Relaxed structures from a DFT study of these cases, among others:
- the reaction 1/2 S2(g) → S(surface) on initially bare Mo(100), after adsorbing 1.3 S per nm²
- the reaction S(g) → S(surface) on initially bare Mo(100), after adsorbing 1.3 S per nm²
- the reaction H2S(g) → S(surface) + H2(g) on initially bare Mo(100), after adsorbing 1.3 S per nm²
- the removal of one surface atom as Mo(g) on initially bare Mo(100), after adsorbing 1.3 S per nm²
- the removal of one surface atom as Mo(g) on bare Mo(100)
- the reaction 1/2 S2(g) → S(surface) on initially bare Mo(100), after adsorbing 2.5 S per nm²
- the reaction S(g) → S(surface) on initially bare Mo(100), after adsorbing 2.5 S per nm²
- the reaction H2S(g) → S(surface) + H2(g) on initially bare Mo(100), after adsorbing 2.5 S per nm²

They can include metastable forms and reference structures, such as a clean host or a free molecule. Learned potentials proposed many of the starting structures, and made any amorphous part.

The surface at one coverage (Mo56S, net moment 7.2 μB), relaxed in r2SCAN+rVV10 with the first 16 atoms held:
57
Lattice="8.8926 0 0 0 8.8926 0 0 0 29" pbc="T T F"
Mo 2.223 0 2
Mo 6.67 0 2
Mo 0 2.223 2
Mo 4.446 2.223 2
Mo 2.223 4.446 2
Mo 6.67 4.446 2
Mo 0 6.67 2
Mo 4.446 6.67 2
Mo 0 0 3.572
Mo 4.446 0 3.572
Mo 2.223 2.223 3.572
Mo 6.67 2.223 3.572
Mo 0 4.446 3.572
Mo 4.446 4.446 3.572
Mo 2.223 6.67 3.572
Mo 6.67 6.67 3.572
Mo 6.67 0.001 5.115
Mo 0 2.223 5.118
Mo 4.448 2.223 5.115
Mo 2.224 4.446 5.12
Mo 6.67 4.447 5.118
Mo -0.001 6.67 5.119
Mo 4.444 6.671 5.108
Mo 2.224 8.891 5.108
Mo 4.446 0 6.71
Mo 2.223 2.223 6.705
Mo 6.671 2.225 6.716
Mo 0.002 4.448 6.704
Mo 4.445 4.448 6.708
Mo 2.22 6.667 6.725
Mo 6.669 6.67 6.705
Mo 0.002 8.891 6.708
Mo 4.432 6.67 8.236
Mo 2.224 8.878 8.236
Mo 0.012 2.224 8.266
Mo 4.44 2.22 8.265
Mo 2.225 4.45 8.275
Mo 6.671 4.458 8.266
Mo 0.004 6.671 8.274
Mo 6.667 8.886 8.265
Mo 2.225 2.188 9.835
Mo 6.668 2.222 9.824
Mo 6.635 6.671 9.835
Mo 0.021 4.467 9.864
Mo 4.437 4.461 9.866
Mo 2.232 6.678 9.921
Mo 0.015 8.884 9.866
Mo 4.426 8.873 9.885
Mo 4.43 6.702 11.242
Mo 2.254 8.874 11.242
Mo 6.785 0.031 11.314
Mo 4.477 2.339 11.314
Mo 8.825 2.338 11.305
Mo 2.301 4.176 11.303
Mo 6.784 4.378 11.304
Mo 8.624 6.749 11.303
S 6.651 2.204 12.542

The surface at one coverage (Mo56S2, net moment 7.2 μB), relaxed in r2SCAN+rVV10 with the first 16 atoms held:
58
Lattice="8.8926 0 0 0 8.8926 0 0 0 29" pbc="T T F"
Mo 2.223 0 2
Mo 6.67 0 2
Mo 0 2.223 2
Mo 4.446 2.223 2
Mo 2.223 4.446 2
Mo 6.67 4.446 2
Mo 0 6.67 2
Mo 4.446 6.67 2
Mo 0 0 3.572
Mo 4.446 0 3.572
Mo 2.223 2.223 3.572
Mo 6.67 2.223 3.572
Mo 0 4.446 3.572
Mo 4.446 4.446 3.572
Mo 2.223 6.67 3.572
Mo 6.67 6.67 3.572
Mo 2.223 0.001 5.113
Mo 6.67 -0.001 5.113
Mo 0.001 2.223 5.113
Mo 4.446 2.223 5.113
Mo 2.223 4.446 5.113
Mo 6.67 4.447 5.113
Mo -0.001 6.67 5.113
Mo 4.447 6.67 5.113
Mo 0 0 6.713
Mo 4.446 0 6.713
Mo 2.223 2.223 6.695
Mo 6.67 2.223 6.728
Mo 0 4.446 6.713
Mo 4.446 4.446 6.713
Mo 2.223 6.67 6.728
Mo 6.67 6.67 6.695
Mo 2.223 0.009 8.268
Mo 0.009 2.223 8.268
Mo 4.437 2.223 8.268
Mo 2.223 4.437 8.268
Mo 6.67 4.456 8.268
Mo 4.456 6.67 8.268
Mo 8.883 6.67 8.268
Mo 6.67 8.883 8.268
Mo 2.223 2.223 9.834
Mo 6.67 2.223 9.835
Mo 2.223 6.669 9.835
Mo 6.67 6.669 9.834
Mo 0 0 9.872
Mo 4.446 0 9.872
Mo 0 4.446 9.872
Mo 4.447 4.446 9.872
Mo 2.223 0.066 11.321
Mo 0.068 2.225 11.322
Mo 4.379 2.225 11.322
Mo 2.223 4.377 11.322
Mo 6.669 4.513 11.321
Mo 4.514 6.671 11.322
Mo 8.825 6.671 11.322
Mo 6.669 8.824 11.322
S 6.67 2.222 12.356
S 2.223 6.669 12.356

The surface at one coverage (Mo56S4, net moment 7.9 μB), relaxed in r2SCAN+rVV10 with the first 16 atoms held:
60
Lattice="8.8926 0 0 0 8.8926 0 0 0 29" pbc="T T F"
Mo 2.223 0 2
Mo 6.67 0 2
Mo 0 2.223 2
Mo 4.446 2.223 2
Mo 2.223 4.446 2
Mo 6.67 4.446 2
Mo 0 6.67 2
Mo 4.446 6.67 2
Mo 0 0 3.572
Mo 4.446 0 3.572
Mo 2.223 2.223 3.572
Mo 6.67 2.223 3.572
Mo 0 4.446 3.572
Mo 4.446 4.446 3.572
Mo 2.223 6.67 3.572
Mo 6.67 6.67 3.572
Mo 2.223 0 5.107
Mo 6.67 0 5.107
Mo 0 2.223 5.107
Mo 4.446 2.223 5.107
Mo 2.223 4.446 5.107
Mo 6.67 4.446 5.107
Mo 0 6.67 5.107
Mo 4.446 6.67 5.107
Mo 0 0 6.72
Mo 4.446 0 6.72
Mo 2.223 2.223 6.717
Mo 6.67 2.223 6.717
Mo 0 4.446 6.72
Mo 4.446 4.446 6.72
Mo 2.223 6.67 6.717
Mo 6.67 6.67 6.717
Mo 2.223 0 8.26
Mo 6.669 0 8.26
Mo 0 2.223 8.26
Mo 4.446 2.223 8.26
Mo 2.223 4.446 8.26
Mo 6.67 4.446 8.26
Mo 0 6.67 8.26
Mo 4.446 6.67 8.26
Mo 0 0 9.797
Mo 4.446 0 9.797
Mo 0 4.446 9.797
Mo 4.446 4.446 9.797
Mo 2.223 2.223 9.865
Mo 6.67 2.223 9.865
Mo 2.223 6.67 9.865
Mo 6.67 6.67 9.865
Mo 2.223 0 11.351
Mo 6.67 0 11.351
Mo -0.001 2.223 11.351
Mo 4.446 2.223 11.351
Mo 2.223 4.447 11.351
Mo 6.67 4.447 11.351
Mo -0.001 6.67 11.351
Mo 4.446 6.67 11.351
S 0 0 12.407
S 4.446 0 12.407
S 0 4.446 12.407
S 4.446 4.446 12.407

The surface at one coverage (Mo56S6, net moment 8.1 μB), relaxed in r2SCAN+rVV10 with the first 16 atoms held:
62
Lattice="8.8926 0 0 0 8.8926 0 0 0 29" pbc="T T F"
Mo 2.223 0 2
Mo 6.67 0 2
Mo 0 2.223 2
Mo 4.446 2.223 2
Mo 2.223 4.446 2
Mo 6.67 4.446 2
Mo 0 6.67 2
Mo 4.446 6.67 2
Mo 0 0 3.572
Mo 4.446 0 3.572
Mo 2.223 2.223 3.572
Mo 6.67 2.223 3.572
Mo 0 4.446 3.572
Mo 4.446 4.446 3.572
Mo 2.223 6.67 3.572
Mo 6.67 6.67 3.572
Mo 2.223 0 5.131
Mo 6.67 0 5.131
Mo 0 2.221 5.115
Mo 4.446 2.221 5.115
Mo 2.223 4.446 5.112
Mo 6.67 4.446 5.112
Mo 0 6.671 5.115
Mo 4.446 6.671 5.115
Mo 0 0 6.706
Mo 4.446 0 6.706
Mo 2.223 2.227 6.713
Mo 6.67 2.227 6.713
Mo 0 4.446 6.711
Mo 4.446 4.446 6.711
Mo 2.223 6.666 6.713
Mo 6.67 6.666 6.713
Mo 2.223 4.446 8.242
Mo 6.67 4.446 8.242
Mo 2.223 0 8.299
Mo 6.669 0 8.299
Mo 0 2.234 8.263
Mo 4.446 2.234 8.263
Mo 0 6.659 8.263
Mo 4.446 6.659 8.263
Mo 0 0 9.808
Mo 4.446 0 9.809
Mo 2.223 2.207 9.812
Mo 6.67 2.207 9.812
Mo 0 4.446 9.828
Mo 4.446 4.446 9.828
Mo 2.223 6.685 9.812
Mo 6.67 6.685 9.812
Mo 2.223 4.446 11.276
Mo 6.669 4.446 11.276
Mo 0 2.074 11.383
Mo 4.446 2.075 11.382
Mo 0 6.819 11.383
Mo 4.446 6.818 11.382
Mo 2.222 0 11.599
Mo 6.67 0 11.599
S 2.223 2.354 12.476
S 6.67 2.354 12.476
S 2.223 6.539 12.476
S 6.67 6.539 12.476
S 0 0 12.767
S 4.446 0 12.764

The surface at one coverage (Mo56S8, net moment 6.3 μB), relaxed in r2SCAN+rVV10 with the first 16 atoms held:
64
Lattice="8.8926 0 0 0 8.8926 0 0 0 29" pbc="T T F"
Mo 2.223 0 2
Mo 6.67 0 2
Mo 0 2.223 2
Mo 4.446 2.223 2
Mo 2.223 4.446 2
Mo 6.67 4.446 2
Mo 0 6.67 2
Mo 4.446 6.67 2
Mo 0 0 3.572
Mo 4.446 0 3.572
Mo 2.223 2.223 3.572
Mo 6.67 2.223 3.572
Mo 0 4.446 3.572
Mo 4.446 4.446 3.572
Mo 2.223 6.67 3.572
Mo 6.67 6.67 3.572
Mo 2.223 0 5.133
Mo 6.67 0 5.133
Mo 0 2.223 5.133
Mo 4.446 2.223 5.133
Mo 2.223 4.446 5.133
Mo 6.67 4.447 5.133
Mo 0 6.67 5.133
Mo 4.447 6.67 5.133
Mo 0 0 6.708
Mo 4.446 0 6.708
Mo 2.223 2.223 6.7
Mo 6.67 2.223 6.689
Mo 0 4.446 6.708
Mo 4.446 4.446 6.708
Mo 2.223 6.67 6.689
Mo 6.67 6.67 6.7
Mo 2.223 0.014 8.292
Mo 0.014 2.223 8.291
Mo 4.432 2.223 8.291
Mo 2.223 4.432 8.291
Mo 6.67 4.461 8.291
Mo 4.46 6.67 8.291
Mo 8.878 6.67 8.292
Mo 6.67 8.878 8.292
Mo 6.67 2.223 9.731
Mo 2.223 6.67 9.731
Mo 0 0 9.817
Mo 4.446 0 9.817
Mo 2.223 2.223 9.764
Mo 0 4.446 9.817
Mo 4.446 4.446 9.817
Mo 6.67 6.67 9.764
Mo 6.67 0.263 11.489
Mo 4.71 2.223 11.489
Mo 8.629 2.223 11.489
Mo 6.67 4.183 11.489
Mo 2.223 4.71 11.489
Mo 0.263 6.67 11.489
Mo 4.183 6.67 11.489
Mo 2.223 8.629 11.489
S 2.223 2.223 12.19
S 6.67 6.67 12.19
S 0 0 12.494
S 4.446 0 12.494
S 0 4.446 12.494
S 4.446 4.446 12.494
S 6.67 2.223 13.036
S 2.223 6.67 13.036

The surface at one coverage (Mo56S12, net moment 7 μB), relaxed in r2SCAN+rVV10 with the first 16 atoms held:
68
Lattice="8.8926 0 0 0 8.8926 0 0 0 29" pbc="T T F"
Mo 2.223 0 2
Mo 6.67 0 2
Mo 0 2.223 2
Mo 4.446 2.223 2
Mo 2.223 4.446 2
Mo 6.67 4.446 2
Mo 0 6.67 2
Mo 4.446 6.67 2
Mo 0 0 3.572
Mo 4.446 0 3.572
Mo 2.223 2.223 3.572
Mo 6.67 2.223 3.572
Mo 0 4.446 3.572
Mo 4.446 4.446 3.572
Mo 2.223 6.67 3.572
Mo 6.67 6.67 3.572
Mo 2.223 0 5.119
Mo 6.667 0.003 5.128
Mo 4.446 2.223 5.119
Mo 8.89 2.226 5.127
Mo 2.22 4.449 5.128
Mo 6.67 4.446 5.119
Mo 0 6.669 5.119
Mo 4.444 6.672 5.127
Mo 8.886 0.007 6.711
Mo 2.216 2.23 6.711
Mo 6.678 2.215 6.69
Mo 0.008 4.438 6.69
Mo 4.44 4.453 6.711
Mo 2.231 6.661 6.69
Mo 6.663 6.676 6.711
Mo 4.455 8.884 6.69
Mo 2.211 0.012 8.164
Mo 4.434 2.235 8.163
Mo 6.657 4.458 8.164
Mo 8.881 6.681 8.163
Mo 0.031 2.192 8.312
Mo 2.255 4.415 8.313
Mo 4.478 6.638 8.312
Mo 6.701 8.861 8.313
Mo 6.702 2.191 9.79
Mo 0.032 4.414 9.79
Mo 2.255 6.637 9.79
Mo 4.478 8.861 9.79
Mo 8.809 0.084 10.099
Mo 2.139 2.307 10.099
Mo 4.362 4.53 10.099
Mo 6.586 6.753 10.099
S 4.466 2.204 10.68
S 6.688 4.427 10.678
S 0.019 6.65 10.68
S 2.242 8.874 10.678
Mo 6.399 0.271 11.822
Mo 8.622 2.494 11.822
Mo 1.952 4.717 11.822
Mo 4.176 6.94 11.822
Mo 3.78 0.663 12.442
Mo 6.007 2.889 12.442
Mo 8.227 5.109 12.442
Mo 1.56 7.335 12.442
S 8.659 0.234 12.595
S 1.99 2.457 12.595
S 4.213 4.68 12.595
S 6.436 6.903 12.595
S 5.567 1.102 13.953
S 7.792 3.323 13.955
S 1.121 5.549 13.953
S 3.346 7.77 13.955
